First-principles data

According to rev-vdW-DF2, WTe2 (R3m) has a calculated density of 9.464 g/cm3, a mean NN distance of 2.737 angstrom, a lattice constant a of 3.541 angstrom, a c lattice constant of 21.28 angstrom and an average distance from the Te site to its 3 nearest neighbors of 2.737 angstrom. Experimentally, WTe2 (Pmn21) has a density of 9.4 g/cm³.
According to GGA-PBEsol, NbTaV2Si4 (Pmmm) has a calculated density of 7.192 g/cm3, a mean NN distance of 2.506 angstrom, a lattice constant a of 3.352 angstrom, a length of lattice vector b of 4.437 angstrom, a c lattice constant of 7.575 angstrom and an average distance from the Nb site to its 12 nearest neighbors of 2.743 angstrom.